Computed values

h-BN, -3% biaxial strain in the (0001) plane / rev-vdW-DF2 / electron effective mass 0.52 m_0
MgGeP2 [Pna21] / PBE / electron effective mass 0.45 m_0
Hf3ZrO8 [Pm-3m] / PBEsol / electron effective mass 0.84 m_0
O6 Sn1 Sr2 Ti1 [Fm$\bar{3}$m], +3% uniaxial strain along [110] / PBEsol (remark: doubtful) / electron effective mass 2.06 m_0
Ga2 N5 Sc2 Y1 [Imm2], +1.6% uniaxial strain along [001], other dimensions held / r2SCAN+D3(BJ) / electron effective mass 0.36 m_0
Ga3 N1 P2 [Cmc2$_{1}$], +1.6% uniaxial strain along [001] / PBEsol (remark: doubtful) / electron effective mass 0.35 m_0
O3 Sc1 Y1 [R32] / LDA / electron effective mass 2.17 m_0
Al2 As1 Sb1 [F$\bar{4}$3m] / PBEsol / electron effective mass 0.09 m_0
Pb1 S1 Se1 Zn1 [P3m1] / PBEsol / electron effective mass 0.75 m_0
ferroelectric LiNbO3 [R3c], -2% uniaxial strain along [1-100] / r2SCAN+D3(BJ) (remark: doubtful) / electron effective mass 1.41 m_0
θ-Al2O3 [C2/m], -1% biaxial strain in the (001) plane / revPBE+D3(BJ) / electron effective mass 0.40 m_0
SD-Li$_{2}$PNO$_{2}$, +3% biaxial strain in the (010) plane, other dimensions held / r2SCAN / electron effective mass 0.57 m_0
Ga4 S1 Se3 [P3m1], -4.5% biaxial strain in the (0001) plane, other dimensions held / rev-vdW-DF2 / electron effective mass 0.35 m_0
Ba2 O6 Sn1 Ti1 [P4/mmm] / PBEsol / electron effective mass 0.39 m_0
MgCdZnO3 [Cm], +0.5% biaxial strain in the (001) plane / LDA / electron effective mass 0.16 m_0
Mg2 O5 Zn3 [Cm] / PBEsol+D3(BJ) / electron effective mass 0.24 m_0
Ca1 Ge1 Mg1 [F$\bar{4}$3m] / PBE / electron effective mass 0.35 m_0
LaLuAl2O6 [I-42m], +1% uniaxial strain along [110] / PBE / electron effective mass 0.76 m_0
Mg2 S4 Se1 Zn3 [R3m] / PBE / electron effective mass 0.18 m_0
InScZnO4 [R3m], +1.6% biaxial strain in the (11-20) plane / PBE / electron effective mass 0.26 m_0
Al2 B3 N4 P1 [Imm2] / PW91 / electron effective mass 0.52 m_0
Mg1 O2 Zn1 [Cm] / BLYP / electron effective mass 0.27 m_0
Ag4 Br5 Na1 [C2/m], +0.8% biaxial strain in the (001) plane / GFN1-xTB (tight binding) / electron effective mass 0.52 m_0
Cl6 Si1 Zn1 [P3] / AM05 / electron effective mass 1.41 m_0